First-principles data

| Formula | Case | Theory | Remark | Result |
|---|---|---|---|---|
| clean (0001) facet of Ru | reaction Si(OH)(OtBu)3 → C12H27O4Si* + H* (by O-H scission; Si(OH)(OtBu)3 = tris(tert-butoxy)(hydroxy)silane) at a full inhibitor layer of aniline (bound by aniline → C6H6N* + ½ H2; 1.9 per nm²), less one molecule per cell,, 1.57 nm² cell, gas at 10 Pa | transition-state theory on rev-vdW-DF2//r²SCAN+rVV10 | not checked against measurements; an unconfirmed saddle; assumes that the H is carried off; other bonds change too; with estimated vibrations | base-10 logarithm of the per-site net rate in s⁻¹ at 150 °C, assuming no competing reactions 4.2; base-10 logarithm of the per-site net rate in s⁻¹ at 250 °C, assuming no competing reactions 4.2; base-10 logarithm of the per-site net rate in s⁻¹ at 350 °C, assuming no competing reactions 4.1 |
| hydroxylated hexagonal La2O3(0001), with 10.0 OH per nm² | reaction O-H* + Ru(dmbd)(CO)3 → O-Ru(CO)3(dmbd·H)* (Ru(dmbd)(CO)3 = tricarbonyl(2,3-dimethylbutadiene)ruthenium), 1.20 nm² cell, gas at 10 Pa | transition-state theory on HSE06-D3(BJ)//r²SCAN+rVV10 | r2SCAN+rVV10 missed its lab check on sticking probabilities; a lower path may exist; other bonds change too; the slab has a lower form; the surface has many forms, and lower ones may exist; with estimated vibrations | log10 k_fwd (k_fwd in s⁻¹, adsorbed reactant) at 250 °C -5.0 |
| clean (110) facet of Mo | reaction CoCp2 → C10H9Co* + H* (by C-H scission; CoCp2 = bis(cyclopentadienyl)cobalt), 1.12 nm² cell | r²SCAN+rVV10 | this method missed its lab check on barriers; crowded by its periodic images | transition-state energy referenced to the reactants at infinite separation -3.93 eV |
| bare Cu(111) | reaction C5H9O2* → C5H9O* + O* at a full inhibitor layer of pivalic acid (bound by tBuCOOH → C5H9O2* + ½ H2; 3.4 per nm²), 1.48 nm² cell | transition-state theory on rev-vdW-DF2//r²SCAN+rVV10 | r2SCAN+rVV10 missed its lab check on layers' densities and losses; faster ways of decomposing weren't searched; other bonds change too; the product can fall back, so it assumes a further step that takes 1 s; the products may lie far above their lowest places; with estimated vibrations | base-10 logarithm of the per-site net rate in s⁻¹ at 150 °C, assuming no competing reactions -18.4; base-10 logarithm of the per-site net rate in s⁻¹ at 250 °C, assuming no competing reactions -15.0; base-10 logarithm of the per-site net rate in s⁻¹ at 350 °C, assuming no competing reactions -12.6; base-10 logarithm of the per-site net rate in s⁻¹ at 450 °C, assuming no competing reactions -10.9 |
| a-SiO2 with an OH site density of 4.1 sites/nm² | reaction O-H* + Mn(iPr-amd)2 → O-Mn(iPr-amd)* + HiPr-amd (Mn(iPr-amd)2 = bis(N,N'-diisopropylacetamidinato)manganese) at a full inhibitor layer of (dimethylamino)trimethylsilane (bound by SiMe3(NMe2) + H* → SiC3H9* + C2H7N; 2.8 per nm²), less one molecule per cell,, 1.45 nm² cell | HSE06-D3(BJ)//r²SCAN+rVV10 | not checked against measurements; crowded by its periodic images; one patch of a glass that a learned potential made; the slab has a lower form | transition-state energy relative to the adsorbed state 0.69 eV |
| clean (110) facet of W | reaction C5H14NSi* → CH2* + C4H12NSi* at a full inhibitor layer of (dimethylamino)trimethylsilane (bound by SiMe3(NMe2) → SiC5H14N* + ½ H2; 2.0 per nm²), 1.48 nm² cell | transition-state theory on r²SCAN+rVV10 | this method missed its lab check on layers' densities and losses; with estimated vibrations | Arrhenius activation energy Ea,f of the forward step, T = 250 °C 0.15 eV; log10 of the forward Arrhenius prefactor in s⁻¹ at 250 °C 12.5; log10 of the forward rate coefficient in s⁻¹ at 250 °C 11.0; log10 of the site-normalised forward rate (s⁻¹) at 250 °C, reverse step neglected 11.0 |
| a-Si3N4 with 4.3 NH2/nm² and 4.3 NH/nm² | reaction N-H* + Ru(tmm)(CO)3 → N-Ru(CO)3(tmm·H)* (Ru(tmm)(CO)3 = tricarbonyl(trimethylenemethane)ruthenium) at a full inhibitor layer of pinacolborane (bound by HBpin + H* → BC6H12O2* + H2; 1.7 per nm²), less one molecule per cell,, 1.16 nm² cell, gas at 10 Pa | transition-state theory on optB88-vdW//r²SCAN+rVV10 | not checked against measurements; its edge-sharing tetrahedra may be unusually reactive; one patch of a glass that a learned potential made; the product can fall back, so it assumes a further step that takes 1 s; the slab has a lower form; with estimated vibrations | base-10 logarithm of the per-site net rate in s⁻¹ at 150 °C, assuming no competing reactions -9.1; base-10 logarithm of the per-site net rate in s⁻¹ at 250 °C, assuming no competing reactions -9.9; base-10 logarithm of the per-site net rate in s⁻¹ at 350 °C, assuming no competing reactions -10.5 |
| AlN(0001), with NH2 on three in four of the top Al atoms and NH3 on the rest, carrying the product of N-H* + Mo(NMe2)4 → N-Mo(NMe2)3* + HNMe2 | H2 adsorbed, 1.00 nm² cell, gas at 10 Pa | transition-state theory on optB88-vdW//r²SCAN+rVV10 | not checked against measurements; its electronic state is in doubt; the polar slab has an unscreened field; the precursor's own reaction is doubtful; the reference surface relaxed to a lower form | log₁₀ of the equilibrium fractional surface coverage of the undissociated molecule at 250 °C, reactions excluded -6.8 |
| a-HfO2 with an OH site density of 6.7 sites/nm² | tricarbonyl(trimethylenemethane)ruthenium adsorbed on a full inhibitor layer of butanethiol (bound by BuSH + OH* → C4H9S* + H2O; 3.3 per nm²), less one molecule per cell,, 1.19 nm² cell | r²SCAN+rVV10 | one patch of a glass that a learned potential made | shortest distance from the molecule's O to the surface's Hf 3.44 Å; vertical distance of the precursor's Ru above the undisturbed layer's highest heavy atom 1.2 Å |
| amorphous MoO3 with 4.1 OH/nm² (model of the native oxide on Mo) | MoCl5 adsorbed on a full inhibitor layer of bis(dimethylamino)dimethylsilane (bound by SiMe2(NMe2)2 + H* → SiC4H12N* + C2H7N; 2.0 per nm²), less one molecule per cell,, 1.46 nm² cell | transition-state theory on r²SCAN+rVV10 | not checked against measurements; it binds more strongly between the inhibitors; one patch of a glass that a learned potential made; rates may be too high at low temperature; with estimated vibrations | Arrhenius activation energy for molecular desorption (400 °C) 1.38 eV; log10 of the pre-exponential for desorption of the adsorbed molecule without reaction, in s⁻¹, at 400 °C 17.3; log10 of the rate constant for non-dissociative desorption in s⁻¹ at 250 °C 4.0; log10 of the rate constant for non-dissociative desorption in s⁻¹ at 400 °C 7.0; log10 of the rate constant for non-dissociative desorption in s⁻¹ at 550 °C 8.8 |
| a-InGaZnO4 with an OH site density of 6.9 sites/nm² | tricarbonyl(2,3-dimethylbutadiene)ruthenium adsorbed, 1.16 nm² cell | rev-vdW-DF2//r²SCAN+rVV10 | not checked against measurements; one patch of a glass that a learned potential made; the slab has a lower form | molecular ΔE_ads (negative for binding) -0.73 eV |
| clean TiN (100) facet | H2 adsorbed on a full inhibitor layer of benzenethiol (bound by PhSH → C6H5S* + ½ H2; 2.8 per nm²), 1.78 nm² cell | RPBE//r²SCAN+rVV10 | r2SCAN+rVV10 missed its lab check on layers' densities and losses | molecular ΔE_ads (negative for binding) 0.08 eV |
| clean (0001) facet of Co | reaction MoO2Cl2 → MoO2Cl* + Cl* at a full inhibitor layer of butylphosphonic acid (bound by BuPO3H2 → PC4H10O3* + ½ H2; 5.4 per nm²), 1.47 nm² cell | rev-vdW-DF2//r²SCAN+rVV10 | not checked against measurements; from a constrained structure, not a true saddle; the inhibitors move aside, over an unknown barrier; the top may be a constrained point on the way into the layer | transition-state energy referenced to the reactants at infinite separation 3.39 eV |
| amorphous WO3 with 4.1 OH per nm² (a model of tungsten's native oxide), carrying the product of O-H* + Ru(dmbd)(CO)3 → O-Ru(CO)3(dmbd·H)* | reaction Ru(CO)3(dmbd·H)* + H2 → RuH(CO)3(dmbd·H)* + H* (with that H on an atom that held the fragment), 1.46 nm² cell, gas at 10 Pa | transition-state theory on HSE06-D3(BJ)//r²SCAN+rVV10 | not checked against measurements; a by-product's leaving isn't counted; a product has no bond to the surface, and might desorb; an unconfirmed saddle; one patch of a glass that a learned potential made; other bonds change too; the product can fall back, so it assumes a further step that takes 1 s; with estimated vibrations | base-10 logarithm of the per-site net rate in s⁻¹ at 150 °C, assuming no competing reactions -9.2; base-10 logarithm of the per-site net rate in s⁻¹ at 250 °C, assuming no competing reactions -7.6; base-10 logarithm of the per-site net rate in s⁻¹ at 350 °C, assuming no competing reactions -8.0; base-10 logarithm of the per-site net rate in s⁻¹ at 450 °C, assuming no competing reactions -8.3 |
| Si(110), with one H on each top Si atom | reaction Si-H* + Hf(MeCp)2Me(OMe) → Si-Me* + HfH(MeCp)2(OMe) (Hf(MeCp)2Me(OMe) = methoxo(methyl)bis(methylcyclopentadienyl)hafnium), 1.25 nm² cell, gas at 10 Pa | transition-state theory on optB88-vdW//r²SCAN+rVV10 | r2SCAN+rVV10 missed its lab check on sticking probabilities; with estimated vibrations | log10 k_fwd (k_fwd in s⁻¹, adsorbed reactant) at 250 °C -8.2 |
| bare CoSi2(111) slab with a Si-Co-Si top trilayer | reaction C4H9S* → C4H9* + S* at a full inhibitor layer of butanethiol (bound by BuSH → C4H9S* + H*; 3.6 per nm²), 1.10 nm² cell | transition-state theory on rev-vdW-DF2//r²SCAN+rVV10 | r2SCAN+rVV10 missed its lab check on layers' densities and losses; the loss may only thin the layer; the products may lie far above their lowest places; with estimated vibrations | base-10 logarithm of the per-site net rate in s⁻¹ at 150 °C, assuming no competing reactions -2.6; base-10 logarithm of the per-site net rate in s⁻¹ at 250 °C, assuming no competing reactions 0.5; base-10 logarithm of the per-site net rate in s⁻¹ at 350 °C, assuming no competing reactions 2.6; base-10 logarithm of the per-site net rate in s⁻¹ at 450 °C, assuming no competing reactions 4.1 |